| crystal | space group | system | functional | remark | result |
|---|---|---|---|---|---|
| Cs2PdBiSb | Amm2 | 1/1 SL | r²SCAN | - | formation energy per atom -0.57 eV atom⁻¹ |
| CoCu3 | I4/mmm | - | HSE | - | atomic volume 12.2 Å^3/atom |
| UPt4Sn | F-43m | - | GGA-PBEsol | - | magnetic moment per atom 0.34 μB per atom |
| chalcopyrite ZnSiAs2 | I-42d | - | HSE | - | effective mass of electrons 0.34 m₀ |
| Sc2HfTl | P4/mmm | - | PET-OMat-S (machine-learned potential) | - | bulk elastic modulus 66 GPa |
| BaCu3Si | P4/nmm | - | r2SCAN+SOC | - | density of states N(E) averaged over approximately E_F ± 0.4 eV 0.469 states/eV per atom |
| SiS2 | - | sheet, two layers, turned 180°, S over a deeper S | HSE06+D3 | - | lattice constant a 3.258 Å; mean nearest-neighbour distance 2.289 Å; vertical height h between the lowest and highest atoms 8.644 Å; interlayer separation d (center to center) 6.036 Å |
| AuRhO2 | R-3m | - | r²SCAN | - | lattice constant a 3.100 Å; length of lattice vector c 18.38 Å; ρ_calc 10.81 g/cm³; mean nearest-neighbour distance 2.053 Å; mean bond length at the Rh site for 6-fold coordination 2.049 Å |
| TiTaWCo | F-43m | - | MVS | - | density of states N(E) averaged over approximately E_F ± 0.4 eV 0.600 states/eV per atom |
| Ni4Si | Cmmm | - | WC | doubtful: it includes the strain energy of another functional's geometry | formation energy per atom -0.21 eV atom⁻¹ |
| TiPdAu | Cmme | 2/2 SL | optPBE-vdW | - | formation energy per atom -0.57 eV atom⁻¹ |
| Mg3ZnS2Te2 | Pmm2 | - | r²SCAN | - | atomic volume 26.8 Å^3/atom |
| Ni2Sn2Al | P-3m1 | - | r²SCAN | - | formation energy per atom -0.18 eV atom⁻¹ |
| WSTe | - | nanosheet, bilayer, parallel stacking, S over Te | r2SCAN+D3(BJ) | - | bilayer binding energy 0.308 J m⁻² |
| PbSi5 | P2_1/m | - | r²SCAN | - | ρ_calc 4.223 g/cm³; mean nearest-neighbour distance 2.395 Å; lattice constant a 6.970 Å; b 3.997 Å; length of lattice vector c 9.813 Å; lattice angle β of the conventional cell 90.40 ° |
| Ba2CuAgSb2 | P-3m1 | 2 + 2 superlattice | PET-OMat-S (machine-learned potential) | - | Voigt–Reuss–Hill shear modulus 25.40 GPa; E_Hill 63.04 GPa; Poisson's ratio (Hill) 0.241; v_L (polycrystal) 3.484 km s⁻¹; v_t (polycrystal) 2.035 km s⁻¹; Debye temperature derived from elastic moduli 213.6 K |
| 2H delafossite AgAlO2 | - | - | HSE | - | formation energy per atom -2.07 eV atom⁻¹ |
| Gd2NiZn3 | Pmm2 | - | PET-OMat-S (machine-learned potential) | - | formation energy per atom -0.39 eV atom⁻¹ |
| Hf2Ge | I4/mcm | - | GGA-PBEsol | - | formation energy per atom -0.72 eV atom⁻¹ |
| A15 Cr3Rh | - | - | r²SCAN | - | atomic volume 12.1 Å^3/atom |
| Mg2ZnCdSSe3 | Cm | 2/2 SL | HLE16 | - | directionally averaged hole effective mass (harmonic mean) 0.750 m₀ |
| ordered InSe0.5S0.5 | P4/nmm | 4/4 SL | MACE-MPA-0 (machine-learned potential) | - | formation energy per atom -0.41 eV atom⁻¹ |
| AgInSeTe | R3m | - | r²SCAN | - | density of states N(E) averaged over approximately E_F ± 0.4 eV 0.255 states/eV per atom |
| Ti2Co2SiGe | P2_1/m | 2/2 SL | HSEsol | - | atomic volume 12.7 Å^3/atom |